{"formula": "OsFeSr₂O₆", "sg": "No. 139", "xc": "PBE+U", "enthalpy of formation [eV/atom]": -2.3}
{"formula": "ZrTiO4", "sg": "Pmmm", "xc": "r²SCAN", "longest Zr–X distance (X = first-shell neighbor) [Å]": 2.112}
{"formula": "Ti3VO8", "sg": "P-4m2", "case": "-0.8% uniaxial strain along [001]", "xc": "GGA-PBE", "mean transverse normal strain [%]": 0.224}
{"formula": "W₃Nb₃C₅", "sg": "No. 8", "case": "+1.6% biaxial strain in the (001) plane", "xc": "SevenNet-l3i5 (machine-learned potential)", "mean atomic volume [Å³ per atom]": 12}